Computed values

crystal & system & functional & remark & result \\
\hline
bare W(110) & reaction HfCp(NMe2)3 → Hf(C5H5)(NMe2)2* + NMe2* (HfCp(NMe2)3 = (cyclopentadienyl)tris(dimethylamido)hafnium), 1.13 nm² cell & rev-vdW-DF2//r²SCAN+rVV10 & not checked against measurements & reaction energy (from the separated reactants to the adsorbed products, with the surface annealed) -3.61 eV \\
vitreous Zr2Al2O7 & reaction Al-O + NH3 → Al-NH2 + H-O of one molecule with one Al-O bond, reaction at Al in 5-fold O coordination, cleaving a representative 1.96 Å bond to O that is linked to 1 Al and 2 Zr at 102° and 139° to the cleaved bond & r²SCAN+rVV10 & this method missed its lab check on reaction energies; a learned potential made the glass; other bonds change too; the search is unsure in glasses with a metal; the attacked bond doesn't fully break & reaction energy (from the free gas and the empty glass, negative if favourable) 1.56 eV \\
4H-SiC(000-1) with bilayer-height steps and H termination away from the reaction site & reaction Cl* + H* → HCl(g) (recombinative desorption) at an atom of a step's edge and a top atom bonded to it (Si-Cl and C-H), slab model with a 2.62 nm² lateral cell & r²SCAN+rVV10 & not checked against measurements & reaction energy (to the separated products) 3.96 eV; reaction energy (to the adsorbed products, before desorption) 3.61 eV; desorption energy of the gaseous product 0.35 eV \\
elementary step Al(CH3CH(CH3)O)Cl2* → Al(CH3CH(CH3)O)Cl* + Cl* over γ-TiAl(110) with Al termination & - & optB88-vdW//rev-vdW-DF2 & this method puts whole depositions too far uphill & reaction energy (each species adsorbed separately) 0.31 eV \\